First-principles data

formula	system	functional	remark	result
Pca2_1 HfO2 (111) slab in vacuum (2 cation layers)	polar c axis, 4 O replaced by 2 F apiece on each surface per 45 Å² cell, faces labeled by the as-cut polarization	r2SCAN+rVV10	not checked against measurements; the film left that phase as it relaxed, and what it became depends on the search; the phase may yet survive in DFT	mean bond length of F bound to 1 cation (at the polarization's positive face) 1.90 Å; mean Bader charge of F bound to 1 cation (at the polarization's positive face) -0.67 e; ⟨dM–F⟩ for μ_2-F at the positive polar surface 2.13 Å; average net atomic charge (Bader) of fluorine with 2 cation neighbors at the polarization's positive face -0.73 e; ⟨dM–F⟩ for μ_3-F at the positive polar surface 2.23 Å; average net atomic charge (Bader) of fluorine with 3 cation neighbors at the polarization's positive face -0.76 e
reaction CCHC* → CHC* + C* on Ru(0001) precovered with 3.9 CO per nm²	lateral cell area: 1.02 nm²	rev-vdW-DF2	-	stretched C–C distance of the dissociating bond in the transition state 2.08 Å; rigid-slab imaginary frequency at the first-order saddle point, given as a positive number 347 cm-1; total net Bader charge of the adsorbed species in the TS geometry -1.00 e; change in forward activation energy on including zero-point energy -0.09 eV
monoclinic Ga2O3	calcium dopant on a gallium site, 1×10²⁰ defects per cm³ on octahedral gallium sites, each of charge -1, ignoring scattering by free electrons and holes, mean over crystal directions	r2SCAN + T-matrix and Boltzmann transport	this method missed its lab check on dopants that give free carriers; the defect's scattering is probably a little low	lattice thermal conductivity κL at 200 K 26.3 W/mK; lattice thermal conductivity κL at 400 K 12.3 W/mK; lattice thermal conductivity κL at 600 K 8.13 W/mK
Mo((CH3)3CN)2 adsorbed on Si-terminated tetragonal MoSi2(112)	-	rev-vdW-DF2	-	longest intra-adsorbate C-N bond length 1.49 Å